DFT results

compound & symmetry & system & theory & result \\
\hline
GaInSb$_2$ & P3m1, no. 156 & under +1.5% shear between [11$\bar{2}$0] and [1$\bar{1}$00] & PBE & strain energy 0.526 meV/atom; shear stress 0.336 GPa \\
ZnSeO4 & F-43m & - & PBEsol & volume per atom 16.4 Å³/atom \\
NbZrCaKO$_6$ & F$\bar{4}$3m, no. 216 & - & AM05 & volume per atom 13.3 Å³/atom \\
Ag$_3$Ni & P4/mmm, no. 123 & -0.5% uniaxial deformation along [110] & MACE-MPA-0 (machine-learned potential) & volume per atom 16.2 Å³/atom \\
Y5Si3B & P63/mcm & - & PBE & crystallographic density D$_x$ 4.455 g/cm3; mean distance to the closest neighbouring atom 2.824 Å; lattice constant a 8.551 Å; c-axis length 6.352 Å; average of the 6 shortest interatomic distances from the B site 2.592 Å \\
Ge3Si2C7 & Cm & +1.2% biaxial strain in the (100) plane & GFN1-xTB (tight binding) & near-Fermi-level density of states (DOS, window half-width ≈ 0.4 eV) 0.197 states/eV per atom \\
Si$_5$C$_3$Ge$_2$ & R3m, no. 160 & under 2.5 GPa & PBEsol & volume per atom 13.3 Å³/atom \\
Zn$_2$As$_3$I & C2/c, no. 15 & - & PET-MAD-S 1.6 (machine-learned potential) & volume per atom 23.7 Å³/atom \\